Simulation summary

monoclinic Ba5PdAg2 (space group #15) was studied in r2SCAN meta-GGA, where its average Bader charge of Ba equals 0.96 e, its average Bader charge of Pd equals -1.63 e and its average Bader charge of Ag equals -1.58 e. Within r2SCAN meta-GGA, trigonal BiMgAtO6 (space group #149) is found to have an average Bader charge of Bi of 2.13 e, an average Bader charge of Mg of 1.76 e, an average Bader charge of At of 3.29 e and an average Bader charge of O of -1.20 e. hexagonal Ta2AuAl3 (space group #194) was studied in r2SCAN meta-GGA, where its average Bader charge of Ta equals 0.37 e and its average Bader charge of Au equals -3.18 e. Ni6SbTe2 (space group I4mm) was studied in r2SCAN meta-GGA, where its average Bader charge of Ni equals -0.02 e, its average Bader charge of Sb equals 0.28 e and its average Bader charge of Te equals -0.07 e. cubic ScWCr4 (space group #216) was studied in r2SCAN meta-GGA, where its average Bader charge of Sc equals 1.49 e, its average Bader charge of W equals -0.54 e and its average Bader charge of Cr equals -0.24 e. Pd3P2Se6S2 (space group P-3m1) was studied in r²SCAN+rVV10, where its average Bader charge of Pd equals 0.22 e, its average Bader charge of P equals 1.13 e, its average Bader charge of Se equals -0.18 e and its average Bader charge of S equals -0.92 e. monoclinic Ag3MnBr2F6 (space group #12) was studied in r²SCAN+U, where its average Bader charge of Ag equals 0.77 e, its average Bader charge of Mn equals 2.26 e, its average Bader charge of Br equals -0.29 e and its average Bader charge of F equals -0.66 e. Within r2SCAN meta-GGA, rhombohedral W4Cr9 (space group #166) is found to have an average Bader charge of W of -0.16 e and an average Bader charge of Cr of 0.07 e. Within r2SCAN meta-GGA, hexagonal Hf6FeBi2 (space group #189) is found to have an average Bader charge of Hf of 0.90 e, an average Bader charge of Fe of -2.08 e and an average Bader charge of Bi of -1.65 e. tetragonal Sc3MnZn2 (space group #123) was studied in r2SCAN meta-GGA, where its average Bader charge of Sc equals 1.39 e, its average Bader charge of Mn equals -1.31 e and its average Bader charge of Zn equals -1.43 e. Within r2SCAN meta-GGA, monoclinic RhPt3Bi4 (space group #10) is found to have an average Bader charge of Rh of -0.45 e, an average Bader charge of Pt of -0.71 e and an average Bader charge of Bi of 0.65 e. Tl3FeCl6 (space group Cmc21) was studied in r²SCAN+U+rVV10, where its average Bader charge of Tl equals 0.75 e, its average Bader charge of Fe equals 1.60 e and its average Bader charge of Cl equals -0.64 e.